{"compound": "Sb4Se3Te3", "space_group": "C2/m", "method": "GGA-PBEsol", "mean atomic volume [A^3/atom]": 28.9}